First-principles data

Compound  Case  Functional  Remark  Result
fluorite calcium fluoride  La–O defect pair (LaCa–OF), lowest-energy configuration for each charge state  DD-r2SCAN  not checked against measurements  relaxation volume ΔV_rel of the +1 charge state, Fermi energy at the valence band edge 12.7 Å3; relaxation volume ΔV_rel of the +1 charge state, Fermi energy at the conduction band edge 24.1 Å3
AlH3Cl adsorbed on Al/Ru-terminated RuAl(110)  -  optB88-vdW//rev-vdW-DF2  the same calculation in rev-vdW-DF2 missed its lab check  formation energy (reference species: Al(s), HCl(g), H2(g)) -3.59 eV